Simulation summary

r²SCAN predicts that ScPdAg2 [Pmmn, orthorhombic] has an electric field gradient (EFG) Vzz at scandium nuclei of -1.76 ×10²¹ V/m², an EFG asymmetry parameter η at the Sc site of 0.79, an absolute value of the nuclear quadrupole coupling constant of scandium of 9.39 MHz, a highest ν_NQR(Sc) of 1.88 MHz, an electric field gradient (EFG) Vzz at palladium nuclei of 14.6 ×10²¹ V/m² and an EFG asymmetry parameter η at the Pd site of 0.46. r²SCAN gives Sr3AlTi2O9 [P-3m1, trigonal] an electric field gradient (EFG) Vzz at aluminum nuclei of 0.05 ×10²¹ V/m², an EFG asymmetry parameter η at the Al site of 0.00, an absolute value of the nuclear quadrupole coupling constant of aluminum of 0.163 MHz, a highest ν_NQR(Al) of 0.049 MHz and an electric field gradient (EFG) Vzz at titanium nuclei of 0.01 ×10²¹ V/m². r2SCAN+rVV10 predicts that KTlCdBr4 [P21/m, monoclinic] has an electric field gradient (EFG) Vzz at cadmium nuclei of 3.53 ×10²¹ V/m² and an EFG asymmetry parameter η at the Cd site of 0.47. r2SCAN+U gives Rb3WCl2F6 [P-3m1, trigonal] an electric field gradient (EFG) Vzz at chlorine nuclei of 1.42 ×10²¹ V/m², an EFG asymmetry parameter η at the Cl site of 0.00, an absolute value of the nuclear quadrupole coupling constant of chlorine of 2.81 MHz, a highest ν_NQR(Cl) of 1.41 MHz, an electric field gradient (EFG) Vzz at fluorine nuclei of 7.83 ×10²¹ V/m² and an EFG asymmetry parameter η at the F site of 0.63.